First-principles data

Q: What does rev-vdW-DF2 give for tausonite (TiSrO3) (+1% uniaxial deformation along [111])?
A: The elastic strain energy is 1.067 meV atom⁻¹ and the uniaxial normal stress (compression negative) is 2.809 GPa.

Task: estimate the rigid-ion Morse (force field) result for ordered Zr0.5Ti0.5O2 (I-4m2, #119) (-0.5% uniaxial deformation along [110]).
Answer: elastic strain energy 0.197 meV atom⁻¹ and uniaxial normal stress (compression negative) -0.971 GPa

Q: What does PET-MAD-S 1.6+D3(BJ) (machine-learned potential) give for ordered Sn0.75Si0.25Se2 (P-3m1, #164) ((0001) plane strained biaxially by -0.75%)?
A: The elastic strain energy is 1.327 meV atom⁻¹ and the average of the two in-plane principal stresses (tension taken as positive) is -1.057 GPa.

Task: estimate the PBEsol result for InGaPAs (P3m1) (+2.4% biaxial strain in the (0001) plane, other dimensions held).
Answer: elastic strain energy 12.35 meV atom⁻¹ and average of the two in-plane principal stresses (tension taken as positive) 3.328 GPa

Q: What does PBEsol give for ordered Sn0.5Si0.5O2 (P2_1, #4) ((010) plane strained biaxially by -1.5%)?
A: The elastic strain energy is 1.528 meV atom⁻¹ and the average of the two in-plane principal stresses (tension taken as positive) is -0.758 GPa.

Q: What does PBEsol give for Ti2CO (R-3m, #166) (under biaxial strain of +2% in the (11-20) plane, other dimensions fixed) (remark: doubtful)?
A: The elastic strain energy is 13.07 meV atom⁻¹.

Q: What does EAM (force field) give for Co6WTa (P-6m2, #187) ((11-20) plane strained biaxially by -2.4%)?
A: The elastic strain energy is -3.515 meV atom⁻¹ and the average of the two in-plane principal stresses (tension taken as positive) is -1.577 GPa.

Q: What does rigid-ion Morse (force field) give for ordered Ge0.25Si0.75O2 (C2/m, #12) ((100) plane strained biaxially by -0.75%)?
A: The elastic strain energy is 1.827 meV atom⁻¹ and the average of the two in-plane principal stresses (tension taken as positive) is -4.577 GPa.

Task: estimate the PBEsol result for GaInNAs (P3m1, #156) ((0001) plane strained biaxially by +2.4%) (remark: doubtful).
Answer: elastic strain energy 5.458 meV atom⁻¹

Q: What does WC give for rutile (TiO2) (under biaxial strain of +2.25% in the (001) plane, other dimensions fixed)?
A: The elastic strain energy is 14.74 meV atom⁻¹ and the average of the two in-plane principal stresses (tension taken as positive) is 9.466 GPa.

Task: estimate the r²SCAN result for CuAgS (Cmcm, #63) (-2.4% uniaxial deformation along [100]).
Answer: elastic strain energy 2.182 meV atom⁻¹ and uniaxial normal stress (compression negative) -1.618 GPa

Task: estimate the rev-vdW-DF2 result for ordered MoS1.5Se0.5 (P2_1/m, #11) ((001) plane strained biaxially by +2.4%).
Answer: elastic strain energy 15.72 meV atom⁻¹ and average of the two in-plane principal stresses (tension taken as positive) 5.632 GPa